| formula | symmetry | system | method | remark | result | experimental value |
|---|---|---|---|---|---|---|
| LaZrC | Pmmn | - | DFT (PBEsol) | - | softest optical mode frequency at q = 0 (negative if unstable) 88.91 cm-1; total EPC strength λ 0.402; 300 K electron mean free path 4.014 nm | - |
| BaBi$_2$O$_4$ | Cmcm | - | hybrid DFT (HSE06) | - | calculated electronic band gap 1.84 eV | - |
| PN$_2$F$_5$ | P1 | - | rVV10 | - | calculated E$_g$^dir 7.474 eV | - |
| NaCaCdSb | F$\bar{4}$3m | - | SCAN+rVV10 | - | V/N 26.5 Å³ per atom | - |
| HfPtNiIn | F$\bar{4}$3m | - | DFT (r2SCAN) | - | D$_{calc}$ 13.69 g/cm³; average nearest-neighbor distance ⟨d$_{NN}$⟩ 2.783 Å; lattice parameter along the a axis 6.427 Å; average distance from the In site to its 8 nearest neighbors 2.783 Å | - |
| ordered Sc$_{0.5}$Al$_{0.5}$N | R$\bar{3}$m | - | DFT-LDA | - | formation energy per atom -1.89 eV per atom | - |
| InCdF$_3$ | Pm$\bar{3}$m | - | PET-MAD-S 1.6 (machine-learned potential) | without LO-TO splitting | top zone-centre optical mode 433 cm-1 | - |
| ordered Sr$_{0.5}$Ca$_{0.5}$S | P4/mmm | ε$_{biax}$ = +3% in the (001) plane | WC | - | calculated E$_g$^dir 2.308 eV | - |
| ordered Ba$_{0.25}$Sr$_{0.75}$ClBr | I4mm | - | DD-r2SCANH | - | calculated electronic band gap 7.02 eV | - |
| ordered Hf$_2$Ge$_{0.5}$Si$_{0.5}$ | I422 | - | r2SCAN+rVV10 | - | V/N 18.7 Å³ per atom | - |
| strontium titanate | R$\bar{3}$ | ε$_{biax}$ = +1.5% in the (10$\bar{1}$0) plane | DFT (r2SCAN) | - | static relative permittivity 17.5 | unstrained SrTiO3 (Pm-3m): static permittivity = 310 (300 K, at 10-1000 GHz) |
| ordered LaPtI$_{0.25}$Br$_{0.75}$ | Cm | - | PET-OMat-S+D3(BJ) (machine-learned potential) | - | V/N 29.8 Å³ per atom | - |
| ordered HgSe$_{0.75}$Te$_{0.25}$ | R3m | ε$_{biax}$ = +1.2% in the (11$\bar{2}$0) plane | PET-MAD-S 1.6 (machine-learned potential) | without LO-TO splitting | top zone-centre optical mode 170 cm-1 | - |
| Cu4Zn2Al | I4/mmm | - | hybrid DFT (HSE06) | - | calculated electronic band gap 0.00 eV | - |
| Nb$_3$In | Pm$\bar{3}$n | ε$_{biax}$ = -0.5% in the (110) plane | DFT (r2SCAN) | - | D$_{calc}$ 8.721 g/cm³; average nearest-neighbor distance ⟨d$_{NN}$⟩ 2.723 Å; d$_{min}$(Nb–first shell) 2.641 Å; longest Nb bond length in the first coordination shell 3.311 Å; ε$_⊥$ (normal to the (110) plane) 1.143 % | - |
| ordered Hg$_{0.8}$Zn$_{0.2}$S$_{0.8}$Se$_{0.2}$ | R3m | - | PBEsol+D3(BJ) | - | V/N 24.1 Å³ per atom | - |